Co2AlSi (Fm-3m), +1.6% biaxial strain in the (110) plane
functional: PBEsol
net magnetic moment: 0.28 μB/atom

Nb6Pt3Cu2Ni (C2/m)
functional: r2SCAN+rVV10
density of states within about 0.4 eV of the Fermi level: 0.646 states/eV per atom
energy of mixing from Nb2PtNi and Nb2PtCu in the P4/mmm structure: -2.022 meV/atom